compound, space group, system, theory, remark, result, expt.
Cs2 Hg1 O6 S2, R-3m, -, DFT (PBEsol), -, elastic stiffness c33 33.83 GPa; elastic stiffness c44 9.79 GPa; νH 0.384; longitudinal sound speed in the polycrystalline material 3.000 km/s; polycrystalline transverse sound velocity 1.300 km/s; Debye temperature from elastic constants 167.6 K, -
Hg1 S2 Zn1, R-3m, -, r2SCAN+rVV10+SOC, -, calculated E_gap 0.00 eV, -
Ir1 Ru1 Si4, R-3m, at the lattice parameters of RuCoSi4, revPBE, -, electronic DOS in a window of about ±0.2 eV centered on the Fermi energy 0.367 states/eV per atom, -
Ge1 O8 Si1 Sn2, Cmmm, uniaxial strain ε = +2.4% along [001], DFT (PBEsol), doubtful, total (electronic + ionic) dielectric constant 14.4, -
Ag2 Pd1 Sn1, P3m1, -, DFT (PBEsol), -, atomic volume 17.9 Å³ per atom, -
Ge4 Se3 Te1, P4mm, -, DFT-LDA, without LO-TO splitting, top zone-centre optical mode 201 cm⁻¹, -
t-HfO2, -, -1.2% equibiaxial strain in (001), DFT (PBEsol), -, total (electronic + ionic) dielectric constant 43.1, unstrained HfO2 (phase not stated): static permittivity = 25 (298 K)
Al2 O6 Sr1 Zr1, I-42m, -, r2SCAN meta-GGA, -, E_f -3.30 eV per atom, -
IrVO3, R3c, -, DFT (PBE), not the ground state, net magnetization 0.00 Bohr magnetons per atom, -
Al2 S1 Se1, -, sheet, HSE06@PBE, doubtful, E_vac − E_VBM 6.48 eV, -
C1 Ca3 Te1, Pm-3m, uniaxial strain ε = -2.25% along [001], RPBE, -, atomic volume 25.9 Å³ per atom, -
Al1 B2 P3, P3m1, -, r2SCAN meta-GGA, doubtful: it includes the strain energy of another functional's geometry, E_f -0.31 eV per atom, -
Ba3ZrTi2O9, P4/mmm, +0.5% biaxial strain in the (001) plane, DFT (PBEsol), -, cell parameter a 4.083 Å; cell parameter along the c axis 12.06 Å; mass density 6.133 g/cm³; mean NN distance 2.166 Å; d_min(O–first shell) 1.940 Å; longest O bond length in the first coordination shell 2.126 Å, -
Ba1 Mn1 O2 S1, P4/mmm, -, PET-OMat-S (machine-learned potential), -, incompressibility 68 GPa, -
AuBe5-type ZrNi5, F-43m, -1.2% biaxial strain in the (111) plane, DFT (PBE), doubtful, net magnetization 0.09 Bohr magnetons per atom, -
Heusler MnCo2Si, -, -, SCAN, -, electronic DOS in a window of about ±0.2 eV centered on the Fermi energy 0.276 states/eV per atom; average Fermi velocity 5.698 10⁵ m/s; near-EF spin polarization 99.72 %; largest local spin magnetic moment μ_spin 3.114 μB, "ordered moment = 3.57 μB (Heusler, for Mn)"